Computed values

Formula & Symmetry & Theory & Remark & Effective mass of electrons [m_e] \\
\hline
K2PbGeBr6 & R3, No. 146 & DFT (PBEsol) & - & 0.36 \\
Mg2PH & R-3m, No. 166 & r2SCAN meta-GGA & - & 0.42 \\
RbCsAgAu3P2 & Cm, No. 8 & r2SCAN meta-GGA & doubtful & 0.24 \\
PbCdSTe & P3m1, No. 156 & SCAN & - & 0.42 \\
SrSnSb2O8 & C2/m, No. 12 & WC & - & 0.35 \\
Sc2In2Ga3N7 & R3m, No. 160 & r2SCAN meta-GGA & - & 0.32 \\
BaCF & C2/m & r²SCAN+D3(BJ)-ATM & - & 0.88 \\
Cs2PdSe2 & Immm & r2SCAN meta-GGA & - & 1.00 \\
Cd3Ga3Sb3SeS2 & Cm & r2SCAN meta-GGA & - & 0.08 \\
In2AlGaSe4 & Cm, No. 8 & HSE06 hybrid DFT & - & 0.28 \\
La3YS8 & P1 & r2SCAN meta-GGA & - & 0.54 \\
LuRhH6 & R-3m, No. 166 & SG4 & - & 0.47 \\
BaInAlTe4 & P4/nbm & TASK & - & 0.25 \\
Na2TeO4 & I-42m, No. 121 & r2SCAN meta-GGA & - & 0.64 \\
Zn2In3GaO8 & R-3m, No. 166 & r2SCAN meta-GGA & - & 0.22 \\
Na2CdSnSe4 & I-4, No. 82 & DFT (PBEsol) & - & 0.21 \\
PbHgS2 & Pmc2_1, No. 26 & DFT (PBEsol) & - & 0.46 \\
FrCs2ScF6 & I4/m, No. 87 & EV93 & - & 0.49 \\
SrBiBO4 & C2/m, No. 12 & r²SCAN+D3(BJ)-ATM & doubtful & 0.79 \\
In6P3SbAs2 & Cm, No. 8 & HSE06 hybrid DFT & - & 0.05 \\
MgGa2PbN4 & I-42m & GLLB-SC & - & 0.15 \\
Mg2CdZnO4 & P-4m2, No. 115 & DFT (PBEsol) & - & 0.24 \\
Mg4InGaSb2N8 & Pm & DFT-LDA & - & 0.16 \\
Ca2MgPAs & Cmc21 & r2SCAN meta-GGA & - & 0.38 \\
CsBe4As3 & P4/mmm & DFT (PBEsol) & - & 0.35 \\
SrZnO2 & R-3m, No. 166 & r²SCAN+D4 & - & 0.55 \\
SrPbV2O8 & P-3, No. 147 & LDA+U & doubtful & 4.96 \\
Sr2Ti2SnO8 & C2/m, No. 12 & r2SCAN meta-GGA & doubtful & 2.46 \\
RbMg4SbBi2 & P4/mmm, No. 123 & DFT (PBEsol) & doubtful & 0.12 \\
CsRbLa2O4 & P-6m2 & DFT (PBEsol) & - & 0.62 \\
BeZnHg4TeSe5 & Cm, No. 8 & r2SCAN meta-GGA & doubtful: the gap is so narrow that the bands may be inverted & 0.04 \\
Ge5HfN8 & R-3m & M11-L & - & 0.15 \\